{"compound": "Mg4SnGeSi2N8", "space_group": "P1", "method": "r²SCAN", "length of lattice vector a [Å]": 5.153, "unit cell dimension b [Å]": 5.491, "cell length c [Å]": 6.586}
{"compound": "Ge4TeS3", "space_group": "Pm-3m", "method": "GGA-PBE", "formation energy per atom [eV atom⁻¹]": -0.1}
{"compound": "Ag", "space_group": "R-3m", "system": "(11-20) face, 7.1 Å film", "method": "SCC-DFTB (tight binding)", "surface energy [J m-2]": 1.3, "experiment": "Ag (Fm-3m): mean surface energy = 1.1 J/m²"}
{"compound": "kyawthuite (BiSbO4)", "space_group": "C2/c", "system": "neutral Bi-on-Sb antisite, 36-atom cell, from the pure elements", "method": "GGA-PBEsol", "formation energy [eV]": 2.5}
{"compound": "MgSiN2", "system": "(110) film, about 10 Å thick (on the ordered crystal's own axes), with Ge for the outermost Mg", "method": "HSE06@PBE", "conduction band minimum below the vacuum level [eV]": 2.9}
{"compound": "Al1 Th2", "system": "slab model of the (101) surface, about 9 Å thick, with Ga for the outermost Al", "method": "r²SCAN", "WF [eV]": 3.1}
{"compound": "Br12 Ir2 Mn1 Ti1", "space_group": "C2", "method": "vdW-DF-cx", "formation energy per atom [eV atom⁻¹]": -1.0}
{"compound": "Cd1 Hg1 S2", "space_group": "P3m1", "system": "(11-20) face, 8.4 Å film", "method": "GGA-PBE", "E_vac − E_VBM [eV]": 6.0}